Computed values

Compound & Symmetry & Case & Theory & Remark & Result \\
\hline
CaIrO4 & P21/c & (010) surface, 5.1 Å film & r2SCAN+D3(BJ)-ATM & - & electron affinity (EA) 5.3 eV \\
Cu2 Ni1 Ti1 & P2_1/m & (010) slab, 7.5 Å film & MS0 & doubtful: it includes the strain energy of another functional's geometry & surface energy γ 2.0 J/m2 \\
C2 F6 O6 S2 Zn1 & R-3 & isolated sheet, 2 layers & rVV10 & - & ionisation energy 7.8 eV \\
ZrTiN2 & I41/amd & (001) surface, 6.6 Å film & LDA & doubtful: it includes the strain energy of another functional's geometry & surface energy γ 1.7 J/m2 \\
Ir1 Mg1 Zn1 & Imma & - & HSE & - & incompressibility 135 GPa \\
Co4 Ir3 Rh1 & R3m & - & LDA & - & net spin moment 0.8 Bohr magnetons per atom \\
La1 Se8 Zr4 & R-3m & Hf(Zr) (site 2 of 2), 1 in 16 & HSE & - & density of states within about 0.4 eV of the Fermi energy 0.278 states/eV per atom \\
C4 Co1 Hg1 N4 Se4 & I-4 & - & r2SCAN+rVV10 & doubtful: it relaxed to a cell whose proportions differ from the given one's by over 8% & largest local magnetic moment (spin contribution) 2.472 Bohr magnetons \\